Computed values

Within r2SCAN+rVV10, TiSn3Sb5 [Pma2] is found to have a V/N of 26.7 Å^3/atom.
Sr2FeWO6 [P21/c] (species: O2, start: crystal) was studied in r²SCAN (remark: the crystal is unstable), where its decomposition energy per O2 released equals 5.84 eV per molecule.